{"compound": "RhYPO", "space_group": "P4/nmm, #129", "method": "PBEsol", "remark": "without LO-TO splitting", "maximum zone-center phonon frequency (no LO-TO splitting) [cm^-1]": 505}
{"compound": "Ca₆Ba", "space_group": "R3̄, #148", "method": "PET-MAD-S 1.6 (machine-learned potential)", "remark": "without LO-TO splitting", "maximum zone-center phonon frequency (no LO-TO splitting) [cm^-1]": 143}
{"compound": "ZrCo2P2", "space_group": "P-3m1", "method": "PBEsol", "remark": "without LO-TO splitting", "maximum zone-center phonon frequency (no LO-TO splitting) [cm^-1]": 418}
{"compound": "Tl₂RbF₇", "space_group": "Cmmm, #65", "method": "PET-MAD-S 1.6 (machine-learned potential)", "remark": "without LO-TO splitting", "maximum zone-center phonon frequency (no LO-TO splitting) [cm^-1]": 489}
{"compound": "ZrFe₆Ge₄", "space_group": "R3̄m, #166", "method": "PET-OMat-S (machine-learned potential)", "remark": "not the ground state; without LO-TO splitting", "maximum zone-center phonon frequency (no LO-TO splitting) [cm^-1]": 310}
{"compound": "AlIrMo", "space_group": "Imma, #74", "method": "PBEsol", "remark": "without LO-TO splitting", "maximum zone-center phonon frequency (no LO-TO splitting) [cm^-1]": 378}
{"compound": "Ga₃Pt₂Sc₃", "space_group": "P6̄2m, #189", "method": "PBEsol", "remark": "without LO-TO splitting", "maximum zone-center phonon frequency (no LO-TO splitting) [cm^-1]": 282}
{"compound": "SrCuPtGe2", "space_group": "I-4m2", "method": "PET-OMAD-S (machine-learned potential)", "remark": "without LO-TO splitting", "maximum zone-center phonon frequency (no LO-TO splitting) [cm^-1]": 215}
{"compound": "Fe₂MnGe", "space_group": "F4̄3m, #216", "method": "PBEsol", "remark": "without LO-TO splitting", "maximum zone-center phonon frequency (no LO-TO splitting) [cm^-1]": 269}
{"compound": "PbCaBa", "space_group": "P4/nmm, #129", "method": "SevenNet-0 (machine-learned potential)", "remark": "doubtful: it relaxed to a cell whose proportions differ from the given one's by over 8%; without LO-TO splitting", "maximum zone-center phonon frequency (no LO-TO splitting) [cm^-1]": 148}
{"compound": "CaV3O8", "space_group": "C2/m", "method": "PET-OMat-S (machine-learned potential)", "remark": "without LO-TO splitting", "maximum zone-center phonon frequency (no LO-TO splitting) [cm^-1]": 939}
{"compound": "In₃ScY₂Se₆", "space_group": "C2/m, #12", "method": "PET-OMat-S (machine-learned potential)", "remark": "without LO-TO splitting", "maximum zone-center phonon frequency (no LO-TO splitting) [cm^-1]": 214}
{"compound": "Ga₃CuIr₄", "space_group": "I4/mmm, #139", "method": "PBEsol", "remark": "without LO-TO splitting", "maximum zone-center phonon frequency (no LO-TO splitting) [cm^-1]": 253}
{"compound": "Bi₂CoLa₄", "space_group": "I4/mmm, #139", "method": "PBEsol", "remark": "without LO-TO splitting", "maximum zone-center phonon frequency (no LO-TO splitting) [cm^-1]": 136}
{"compound": "Mo₈W₃Ta", "space_group": "Immm, #71", "method": "PBEsol", "remark": "without LO-TO splitting", "maximum zone-center phonon frequency (no LO-TO splitting) [cm^-1]": 273}
{"compound": "Ba2Au6Ge3", "space_group": "P-62m", "method": "PET-OMAD-S (machine-learned potential)", "remark": "without LO-TO splitting", "maximum zone-center phonon frequency (no LO-TO splitting) [cm^-1]": 197}
{"compound": "NiHf₄Ge₄", "space_group": "C2/m, #12", "method": "PBEsol", "remark": "without LO-TO splitting", "maximum zone-center phonon frequency (no LO-TO splitting) [cm^-1]": 298}
{"compound": "InGeO₃", "space_group": "P3̄1m, #162", "method": "PBEsol", "remark": "without LO-TO splitting", "maximum zone-center phonon frequency (no LO-TO splitting) [cm^-1]": 740}
{"compound": "Rh3Co7", "space_group": "Amm2", "method": "SevenNet-l3i5 (machine-learned potential)", "remark": "without LO-TO splitting", "maximum zone-center phonon frequency (no LO-TO splitting) [cm^-1]": 311}
{"compound": "SnHfGe₂O₈", "space_group": "Cmmm, #65", "method": "PBEsol", "remark": "without LO-TO splitting", "maximum zone-center phonon frequency (no LO-TO splitting) [cm^-1]": 792}
{"compound": "NbNiGe", "space_group": "I4/mmm", "method": "PBEsol", "remark": "without LO-TO splitting", "maximum zone-center phonon frequency (no LO-TO splitting) [cm^-1]": 304}
{"compound": "Ni4Cu3Zn", "space_group": "I4/mmm", "method": "PBEsol", "remark": "without LO-TO splitting", "maximum zone-center phonon frequency (no LO-TO splitting) [cm^-1]": 273}
{"compound": "NiSrGe₃", "space_group": "I4mm, #107", "method": "PET-OMat-S (machine-learned potential)", "remark": "without LO-TO splitting", "maximum zone-center phonon frequency (no LO-TO splitting) [cm^-1]": 224}
{"compound": "HgPb₂S₃", "space_group": "C2/m, #12", "method": "PET-OMAD-S (machine-learned potential)", "remark": "without LO-TO splitting", "maximum zone-center phonon frequency (no LO-TO splitting) [cm^-1]": 274}
{"compound": "Zn₂AuBaSi", "space_group": "I4mm, #107", "method": "PBEsol", "remark": "without LO-TO splitting", "maximum zone-center phonon frequency (no LO-TO splitting) [cm^-1]": 263}
{"compound": "Zn₅Zr₄Ca", "space_group": "P4/mmm, #123", "method": "PBEsol", "remark": "without LO-TO splitting", "maximum zone-center phonon frequency (no LO-TO splitting) [cm^-1]": 204}
{"compound": "MoZr₃C₂N₂", "space_group": "Cm, #8", "method": "SevenNet-l3i5 (machine-learned potential)", "remark": "without LO-TO splitting", "maximum zone-center phonon frequency (no LO-TO splitting) [cm^-1]": 614}
{"compound": "LiMgPdSn-type CoFeCrGe", "method": "SevenNet-0 (machine-learned potential)", "remark": "without LO-TO splitting", "maximum zone-center phonon frequency (no LO-TO splitting) [cm^-1]": 209}
{"compound": "ZnCuAuHf", "space_group": "F4̄3m, #216", "method": "PBEsol", "remark": "without LO-TO splitting", "maximum zone-center phonon frequency (no LO-TO splitting) [cm^-1]": 155}
{"compound": "Zn₃PtBa", "space_group": "I4mm, #107", "method": "PBEsol", "remark": "without LO-TO splitting", "maximum zone-center phonon frequency (no LO-TO splitting) [cm^-1]": 172}
{"compound": "NiTaHf₂", "space_group": "P4/mmm, #123", "method": "PET-OMat-S (machine-learned potential)", "remark": "without LO-TO splitting", "maximum zone-center phonon frequency (no LO-TO splitting) [cm^-1]": 162}
{"compound": "PtRh₂", "space_group": "Pnma, #62", "method": "PBEsol", "remark": "without LO-TO splitting", "maximum zone-center phonon frequency (no LO-TO splitting) [cm^-1]": 229}